According to ωB97M-V//ωB97X-D3(BJ), the gas-phase dissociative electron attachment e⁻ + MnO2F → MnO2 + F⁻ (remark: not checked against measurements; a ground state's spin is unsure) has a reaction threshold energy from thermochemistry at 0 K of 0.92 eV.
At the r2SCAN-D4//ωB97X-D3(BJ) level, the gas-phase ligand exchange WF6 + Al(C2H5)3 → W(C2H5)F5 + Al(C2H5)2F (remark: not checked against measurements) shows a ΔH_rxn at 298 K of -40.7 kJ/mol.
According to ωB97X-D3(BJ), gaseous Ir(acac)(cod)⁺ (doublet, cation of: (acetylacetonato)(1,5-cyclooctadiene)iridium) has a ZPE of 8.170 eV.
At the DFT (LDA) level, a bilayer of WSSe (Se-W-S from the bottom) on MoSSe (Se-Mo-S from the bottom) in AbA CbC stacking (bottom-up stacking notation, uppercase anions, strained into a commensurate 1×1 cell) (remark: not checked against measurements) shows a VB edge position relative to E_vac on the upper side of -5.974 eV and a conduction band minimum relative to the top vacuum level of -5.063 eV.